First-principles data

DFT (PBEsol) gives ordered IrAl0.5Ga0.5 (Fm-3m, cubic) a density of states within about 0.2 eV of the Fermi level of 0.423 states/eV per atom, a mean Fermi velocity of 3.627 10⁵ m/s, a Drude plasma energy (mean over directions) of 4.670 eV and a resistivity times mean free path, ρλ (mean over directions) of 19.36 10⁻¹⁶ Ω m².